Calculated properties

crystal & symmetry & case & functional & remark & result \\
\hline
CsLiCdSe$_2$ & I$\bar{4}$m2 & - & PET-OMAD-S (machine-learned potential) & - & bulk modulus 24 GPa \\
Y4Ag2ZnAl & R-3m & - & PBEsol & - & elastic constant C33 125.9 GPa; elastic constant C44 25.41 GPa; Poisson's ratio (Hill average) 0.330; longitudinal speed of sound in a polycrystal 4.234 km/s; transverse speed of sound in a polycrystal 2.133 km/s; elastic Debye temperature 250.8 K \\
Ba$_2$SrIn & P4/mmm & - & PET-MAD-S 1.6 (machine-learned potential) & - & elastic constant C44 10.52 GPa; Poisson's ratio (Hill average) 0.220 \\
RbO$_8$ (100) surface & C2/m & slab thickness = 10.5 Å & r2SCAN & - & work function 5.07 eV \\
CaTi2O4 & Cmcm & Al substituting for Ti, 1 in 12 & r2SCAN & - & substitution energy 0.21 eV \\
LaZnRhGe$_2$ & I$\bar{4}$m2 & neutral rhodium vacancy defect (Vac$_{\mathrm{Rh}}$), cell size N$_{atoms}$ = 25 & SG4 & - & density of states within about 0.4 eV of the Fermi level 0.438 states/eV per atom \\
MgAl2O4 & I41/amd & Br substituting for O, 1 in 16 & WC & doubtful: it includes the strain energy of another functional's geometry & substitution energy 8.06 eV \\
ordered In$_{0.25}$Al$_{0.75}$P & R3m & titanium on the indium site (Ti$_{\mathrm{In}}$), substitution level 1/4 & r2SCAN & - & substitution energy -0.30 eV \\
La$_5$Rh$_2$Bi & Fmmm & - & r2SCAN & doubtful: the k-mesh, or the interpolation on it, may be too coarse & lattice constant a 11.52 Å; lattice constant b 11.67 Å \\
B2 CaHg (110) surface & - & slab thickness = 7.9 Å & PBEsol & - & work function 3.21 eV \\
Sc$_3$Ir$_2$Ga$_4$ (001) surface & C2/m & slab thickness = 13.9 Å & r2SCAN & - & density of states within about 0.2 eV of the Fermi level 0.524 states/eV per atom \\
delafossite PdCoO$_2$ & - & ruthenium on the palladium site (Ru$_{\mathrm{Pd}}$), substitution level 1/7 & r2SCAN & - & substitution energy 0.91 eV \\